* amorphous SiO2 with 4.1 OH per nm², reaction O-H* + Hf(MeCp)2Me(OMe) → O-Hf(MeCp)2(OMe)* + CH4 (Hf(MeCp)2Me(OMe) = methoxo(methyl)bis(methylcyclopentadienyl)hafnium) at a full inhibitor layer of butylphosphonic acid (bound by BuPO3H2 + OH* → PC4H10O3* + H2O; 3.4 per nm²), less one molecule per cell,, 1.45 nm² cell: ωB97M-V//r2SCAN+rVV10 (remark: not checked against measurements; a spectator ligand has slipped on or left its metal; one patch of a glass that a learned potential made; the slab has a lower form) ΔE‡ relative to the separated reactants 0.58 eV, E_a from the adsorbed state 1.59 eV, ΔE_TS, inhibited minus uninhibited surface, each at its best site 1.19 eV, ΔE_rxn (separated reactants → adsorbed products) -1.13 eV, reaction energy from the separated reactants to the separated products -1.19 eV